| crystal | case | method | remark | result |
|---|---|---|---|---|
| gas-phase oxygen transfer Rh(acac)(CO) + N2O → RhO(acac)(CO) + N2 | acac: acetylacetonate | PW6B95-D3(BJ)//ωB97X-D3(BJ) | the same calculation in ωB97M-V missed its lab check on activation energies; part of the path wasn't followed, so the barrier may be higher | activation enthalpy at 298 K (from separated reactants, triplet path) 103.3 kJ/mol |
| gas-phase reaction InF3 + H2S → InF2(SH) + HF | - | r²SCAN-D4//PBE0-D3(BJ) | not checked against measurements; the saddle lies below the separated products; the reactants first form a complex; the barrier from the reactants' complex may be much higher | activation enthalpy at 298 K (one step, from separated reactants) -71.5 kJ/mol |
| gas-phase reaction WO2Cl2 + H2 → WO2HCl + HCl | - | CCSD(T)//PBE0-D3(BJ) | not checked against measurements | activation enthalpy at 298 K (one step, from separated reactants) 150.2 kJ/mol |
| the gas-phase reaction Rh(allyl)(chd) + NH3 → Rh(NH2)(chd) + propene | chd: 1,3-cyclohexadiene | CCSD(T)//PBE0-D3(BJ) | not checked against measurements; the barrier from the reactants' complex may be much higher | activation enthalpy at 298 K (one step, from separated reactants) 83.4 kJ/mol |